Computed values

Task: estimate the DFT (PBEsol) result for a (010) slab of TeO<sub>2</sub> in Fdd2 (13.2 Å thick layer).
Answer: surface energy per unit area 0.5 J m-2

Q: What does DFT (PBEsol) give for the (010) surface of LiO3 in Imm2 (7.5 Å film)?
A: The surface energy per unit area is 0.5 J m-2.